According to r2SCAN+rVV10, tetragonal Na2SnBi in P4/mmm has a photon-energy span of the optically clear window above the lowest-lying plasmon mode of 0.04 eV, a hyperbolic bandwidth of 1.26 eV, a CIELAB chroma of 3, a L* of 87, a redness (a*) of 0.00 and a color coordinate b* of -3.
According to r2SCAN with the gap of HSE06, with independent particles, trigonal BaGeTeO6 in P312 has a 193 nm k value of the film of 0.42 and a film RI at 193 nm of 2.17.
According to r²SCAN, rhombohedral AgScO2 in R-3m has a ρ_calc of 6.13 g/cc, an energy relative to the most stable decomposition products of 117 meV atom⁻¹ and an E_coh of 5.51 eV per atom.
According to r2SCAN, from the Fermi surface, tetragonal CaCu2Ga8 in I4/mmm has a ⟨ω_p⟩ of 5.68 eV.
At the r²SCAN level, orthorhombic ReRuB in Cmmm shows a volume of 12.3 A^3/atom.
According to r²SCAN, Co3Be4B2 in P-62m has a formation enthalpy of -0.19 eV per atom.
At the HSE level, tetragonal MgHgSi2As4 in I-4 (temperature: 300, grain: 50) shows a HSE06 κ_ph(300 K) along the crystallographic c axis from the Peierls–Boltzmann equation of 4.09 W m⁻¹ K⁻¹ and a HSE06 lattice thermal conductivity for 50 nm grains normalized to the bulk value at 300 K of 40 %.
At the r2SCAN+U, with HSE06's ε∞ level, MnV5O12 in P1 shows a highest phonon frequency at Γ with the non-analytical term correction of 881 cm-1 and a maximum principal refractive index n_max of 2.86.
According to r²SCAN, tetragonal Nb8W6O7 in P4/mmm has a net magnetic moment μ of 0.00 μ_B/atom.
According to Boltzmann equation in PET-MAD, on a structure that the potential relaxed and DFT didn't, monoclinic TlPbCuSiO4 in P2_1/c (temperature: 300) has a wave-like tunneling fraction of κ_L at 300 K from the Boltzmann transport equation with a machine learning potential of 46.49 %, a fractional four-phonon scattering rate Γ_4/Γ_tot of heat-carrying phonons at 300 K from the Boltzmann transport equation (BTE) using an ML interatomic potential of 20.7 %, a thermal-conductivity-weighted median phonon mean free path at 300 K from the BTE with a machine-learning interatomic potential of 3.9 nm, a lattice thermal conductivity along the a axis at 300 K from the Boltzmann transport equation with a machine learning interatomic potential of 0.58 W m⁻¹ K⁻¹, a κ_L along b at 300 K (BTE, MLIP) of 0.57 W m⁻¹ K⁻¹ and a lattice contribution to the c-axis thermal conductivity at 300 K from Boltzmann transport theory with a machine learning potential (MLP) of 0.48 W m⁻¹ K⁻¹.
According to r²SCAN, hexagonal Mg6HgZn3 in P6_3mc has a ρ_calc of 4.57 g/cc, an energy relative to the most stable decomposition products of 54 meV atom⁻¹, an E_coh of 1.61 eV per atom and an electronic density of states at the Fermi level N(E_F) of 0.31 per eV per atom.
At the r²SCAN level, Li2CuSn in F-43m shows a bulk modulus K of 58 GPa.
According to r²SCAN, orthorhombic CrAlB in Cmcm has a formation enthalpy of -0.33 eV per atom.
At the r²SCAN level, monoclinic Lu2O2(SO4) in C2/c shows a volume of 11.2 A^3/atom.
At the PBEsol+DMFT at 600 K with U = 5 eV and no U on the anions level, rhombohedral FeAuO2 in R-3m (u: 5.0, double counting: following, bands: pbesol, kelvin: 600, wavelength: 633) shows a paramagnetic gap from the DMFT optics calculation of 1.1 eV, a DMFT reflectance at 633 nm of 35 %, an α_DMFT(λ = 633 nm) of 9.4 per μm, a DMFT absorption onset (α = 5 μm⁻¹) in the insulating state of 1.8 eV and a solar absorptance α_s of the 200 nm insulating film (DMFT) of 50 %.
At the GGA-PBEsol level, ThBiSb in I4/mmm shows a bulk modulus K of 75 GPa.